First-principles data

Task: estimate the HSE06 result for LaEuZr2O7 [Imma, orthorhombic].
Answer: calculated VBM–CBM gap 3.0 eV

Task: estimate the r2SCAN result for TiCoPtIn [F-43m, cubic].
Answer: calculated VBM–CBM gap 0.0 eV

Task: estimate the r2SCAN result for ScTaAl [P4/nmm, tetragonal].
Answer: calculated VBM–CBM gap 0.0 eV

Q: What does HSE06 give for Al10Si2O19 [Pm, monoclinic]?
A: The calculated VBM–CBM gap is 5.8 eV.

Q: What does r2SCAN give for FeNiRh4 [Pmmm]?
A: The calculated VBM–CBM gap is 0.0 eV.

Q: What does HSE06 give for RbC10 [Im-3]?
A: The calculated VBM–CBM gap is 0.8 eV.

Task: estimate the HSE06 result for AgCuAl2Se4 [I-42m, tetragonal].
Answer: calculated VBM–CBM gap 1.8 eV

Q: What does HSE06 give for Na3LiZnTeO6 [C2]?
A: The calculated VBM–CBM gap is 4.3 eV.